orthorhombic BaFe2S3(110) slab (space group Cmcm), 6.8 Å thick by GGA-PBE (remark: doubtful) => average nearest-neighbour interatomic distance 2.330 Å, film thickness t from the outermost nuclear positions 5.474 Å, minimum atomic pair distance r_min 2.159 Å
LiNbO3-type LiTaO3(11-20) slab, 10.3 Å thick by GGA-PBEsol => average nearest-neighbour interatomic distance 1.891 Å, film thickness t from the outermost nuclear positions 9.662 Å, minimum atomic pair distance r_min 1.787 Å
RuIr (space group P-6m2), (11-20) surface, 5.5 Å film by GGA-PBE => average nearest-neighbour interatomic distance 2.575 Å, film thickness t from the outermost nuclear positions 3.869 Å, minimum atomic pair distance r_min 2.563 Å
tetragonal SrNi2Ge2(101) slab (space group I4/mmm), 7.7 Å thick by GGA-PBEsol => average nearest-neighbour interatomic distance 2.419 Å, film thickness t from the outermost nuclear positions 6.538 Å, minimum atomic pair distance r_min 2.261 Å
tetragonal ordered Mg0.5Cd0.5O(110) slab (space group P4/mmm), 4.6 Å thick by GGA-PBE => average nearest-neighbour interatomic distance 2.162 Å, film thickness t from the outermost nuclear positions 2.481 Å, minimum atomic pair distance r_min 2.039 Å
tetragonal Li2CrF6(100) slab (space group P4_2/mnm), 6.9 Å thick by GGA-PBEsol => average nearest-neighbour interatomic distance 1.793 Å, film thickness t from the outermost nuclear positions 6.675 Å, minimum atomic pair distance r_min 1.706 Å
rhombohedral AlBAsSb(11-20) slab (space group R3m), 7.8 Å thick by GGA-PBE => average nearest-neighbour interatomic distance 2.278 Å, film thickness t from the outermost nuclear positions 7.152 Å, minimum atomic pair distance r_min 2.085 Å
orthorhombic ordered Mo0.75W0.25Si2(010) slab (space group Immm), 7.8 Å thick by GGA-PBEsol => average nearest-neighbour interatomic distance 2.522 Å, film thickness t from the outermost nuclear positions 6.292 Å, minimum atomic pair distance r_min 2.504 Å
trigonal In3AsSb2(10-10) slab (space group P-3m1), 7.1 Å thick by GGA-PBEsol => average nearest-neighbour interatomic distance 2.812 Å, film thickness t from the outermost nuclear positions 7.027 Å, minimum atomic pair distance r_min 2.683 Å
hexagonal AuAg(11-20) slab (space group P-6m2), 10.2 Å thick by GGA-PBE => average nearest-neighbour interatomic distance 2.843 Å, film thickness t from the outermost nuclear positions 8.729 Å, minimum atomic pair distance r_min 2.780 Å
WSTe (space group P63mc), sheet, 1 layer by PBE+D3(BJ) => average nearest-neighbour interatomic distance 2.526 Å, thickness d from the bottommost to the topmost atom 3.408 Å, unit-cell parameter a 3.329 Å
MgInAlO4 (space group R3m), (11-20) surface, 4.9 Å film by GGA-PBEsol => average nearest-neighbour interatomic distance 1.901 Å, film thickness t from the outermost nuclear positions 3.493 Å, minimum atomic pair distance r_min 1.781 Å